At the r²SCAN+rVV10 level, Ca₃AsBr₂Cl in P4/mmm, tetragonal shows a valence-band separation Ev1 − Ev2 of 0.00 eV.